First-principles data

DFT (PBEsol) gives SrTiO₃ [#221] (cubic perovskite, (001)[110] shear, remaining stress components relaxed) (remark: not checked against measurements; in r2SCAN the structure is unstable, or nearly so, even before it's strained; earlier instabilities weren't tested) an engineering shear strain at the peak stress of 35 %.

RPBE gives Mo [#229] (under (123)[1̄1̄1] shear, all other stress components relaxed) (remark: not checked against measurements) an engineering shear strain at the peak stress of 17.5 %.

DFT (PBEsol) predicts that WSi₂ [#139] (C11b-type, sheared along [100] on the (010) plane, remaining stresses relaxed to zero) (remark: not checked against measurements; in r2SCAN an instability sets in before the peak) has an engineering shear strain at the peak stress of 28 %.

RPBE gives Ga2O3 [C2/m] (β-gallia-type structure, axes b < c < a, β = 104°, in shear on (100) along [001], other stresses relaxed) (remark: not checked against measurements; the crystal gives way abruptly) an engineering shear strain at the peak stress of 18.8 %.